Simulation summary

When K2TlGaCl4 (space group P2/m) is calculated with r2SCAN+rVV10, the ΔE_hull is 106 meV/atom, the atomisation energy per atom is 3.16 eV/atom, the crystallographic density D_x is 3.41 g/cm3 and the formation energy with SOC is -1.581 eV/atom.